First-principles data

Crystal & Space group & System & Theory & Direction-averaged surface stress (tensile positive) [N/m] \\
\hline
GaHfRh$_4$Zn$_2$(001) surface & No. 123 & a half layer of ZnGa termination above 2 Rh & DFT-r2SCAN & 2.1 \\
Si$_7$Zr$_{10}$(10$\bar{1}$0) surface & No. 162 & 2 Si termination above 2 Zr & DFT-r2SCAN & 2.8 \\
BiS$_3$Sb(201) surface & No. 62 & S termination above Bi & r2SCAN+rVV10 & 0.1 \\
TaW7 & Im-3m & (100) surface, ending in half a plane of W over TaW3 & DFT-r2SCAN & 3.3 \\
FeIr$_2$(001) surface & No. 63 & FeIr$_2$ termination above FeIr$_2$ & DFT-r2SCAN & 3.1 \\
O$_4$TaZr(001) surface & No. 14 & O termination above O and ZrTa & DFT-r2SCAN & 1.3 \\
Ca$_4$NPSe(010) surface & No. 63 & Ca termination above Ca and PSe & DFT-r2SCAN & 0.9 \\
AsSSc(101) surface & No. 62 & Sc termination above S & DFT-r2SCAN & 0.5 \\
Cu2AuGaTe4 & I-42m & (102) surface, ending in Cu2AuGaTe4 over Cu2AuGaTe4 & r2SCAN+rVV10 & 0.6 \\
MnSe$_3$Y(101) surface & No. 62 & Se termination above Y & DFT-r2SCAN & 0.9 \\
TmNiGe2 & Cmcm & (010) surface, ending in Ge over Tm & DFT-r2SCAN & 1.1 \\
BiMgSbSr$_2$(010) surface & No. 36 & Sr termination above Sb & r2SCAN+rVV10 & -0.3 \\